Calculated properties

Formula, Case, Method, Remark, "Infrared intensity (per cell, summed over both in-plane directions) [km/mol]"
amorphous SiO2 with 4.1 OH per nm², "band of the bend of OH bonded to Si (the lower in wavenumber of 2 such; 2 modes per cell) at the reacting site before the step O-H* + O-HfBr3* → (O)2HfBr2* + HBr (earlier: HfBr4 binds at O-H and loses Br as HBr), 1.5 nm² cell", PBEsol, "not checked against measurements; one small patch, and a learned potential made the glass; rough, from few k-points", 560